First-principles data

With DFT (PBE), we obtain for a BaLi₄N₂(1 1 0) slab [No. 141] (t_film = 5.5 Å) a work function Φ of 2.12 eV.

Calculations on S substituting for Sb in zinc-blende GaSb [F-43m] (1 in 16) with DFT (PBEsol) (remark: doubtful) yield a ΔE_sub of 0.01 eV.